According to r²SCAN+rVV10, a single Pt adatom on Pt(111) with 1/4 ML of adsorbed O (remark: not checked against measurements; the adatom is metastable, as it's lower once it enters or rearranges the surface; the program warned about an electronic state; the added element's arrangement is assumed) has a hopping diffusion barrier in the easiest direction of 0.728 eV.
At the rev-vdW-DF2 level, a lone Cu adatom on Mo(110) with 0.5 ML of O preadsorbed at threefold hollows in a (2×1) pattern (remark: the same calculation in r2SCAN+rVV10 missed its lab check on barriers) shows a hopping diffusion barrier in the easiest direction of 0.304 eV and a hopping diffusion barrier in the second easiest direction of 1.292 eV.
According to PBEsol, a single Ni adatom on monolayer MoS2 (remark: the same calculation in r2SCAN+rVV10 missed its lab check on barriers) has a hopping diffusion barrier in the easiest direction of 0.912 eV.
According to PBEsol, a Co adatom on Ta(110) (remark: the same calculation in r2SCAN+rVV10 missed its lab check on barriers; functionals disagree on its spin) has a hopping diffusion barrier in the easiest direction of 0.569 eV.
According to r²SCAN+rVV10, a single Ag adatom on a pseudomorphic Ag overlayer one atomic layer thick on Ru(0001) (remark: not checked against measurements; the added element's arrangement is assumed) has a hopping diffusion barrier in the easiest direction of 0.041 eV.
At the RPBE level, an isolated Co adatom on Cu(100) with 25% Al in the top layer (remark: not checked against measurements; the added element's arrangement is assumed) shows a hopping diffusion barrier in the easiest direction of 0.654 eV and a barrier for exchange with a surface atom of 0.765 eV.
At the HSE06//r²SCAN+rVV10 level, a single Ru adatom on diamond(111), with one H on each top C atom (remark: the same calculation in r2SCAN+rVV10 missed its lab check on barriers; it has partly or wholly broken a bond of the surface; assumes that the spin changes freely along the path) shows a hopping diffusion barrier in the easiest direction of 0.869 eV.
At the PBEsol level, a Ru adatom on Au(100) (remark: the same calculation in r2SCAN+rVV10 missed its lab check on barriers; the adatom is metastable, as it's lower once it enters or rearranges the surface) shows a hopping diffusion barrier in the easiest direction of 1.395 eV and a barrier for exchange with a surface atom of 0.274 eV.